- fluorinated α-phase Al₂O₃(0001) with 10.2 F per square nanometre, reaction Al* + 3 F* + 3 SiH4(g) → Al vacancy + AlH3(g) + 3 SiH3F(g) at a top Al atom (originally bonded to 3 F and 3 O), reconstructed surface, 1.37 nm² cell: r2SCAN+rVV10 (remark: this method missed its lab check on which materials etch; the starting site has a lower form; the surface has many rebuilt forms, and lower ones may exist) overall reaction energy per atom removed 6.60 eV
- Al–ligand bond breaking on Al-terminated Al₃Ti(110) (Al(CH₃CH(CH₃)O)(C₂H₅)* → Al(CH₃CH(CH₃)O)* + C₂H₅*): rev-vdW-DF2 Al-C distance in the transition state (breaking bond) 2.57 Å, magnitude of the transition state's imaginary frequency (rigid slab) 55 cm-1, net Bader charge on the adsorbate in the transition state -0.75 e, zero-point correction to the forward barrier -0.04 eV
- gaseous Ir(OH)2, name: dihydroxoiridium: ωB97X-D3(BJ) (remark: a ground state's spin is unsure) Ir-O distance (center to ligand) 1.827 Å, O-Ir-O angle 179 degrees
- antipolar Pbca HfO₂ (100) slab in vacuum (7 cation layers), indexing cell: 10.0 × 5.2 × 5.0 Å, adsorbates: none: r2SCAN+rVV10 (remark: not checked against measurements) mean bond length of O bound to 2 cations (at the face with the lower vacuum level) 2.02 Å, mean Bader charge of O bound to 2 cations (at the face with the lower vacuum level) -1.28 e, mean bond length of O bound to 3 cations (at the face with the lower vacuum level) 2.07 Å, mean Bader charge of O bound to 3 cations (at the face with the lower vacuum level) -1.29 e